Q: What does rev-vdW-DF2 give for tetragonal CuPt2W (No. 123)?
A: The volume per atom is 14.5 A^3/atom.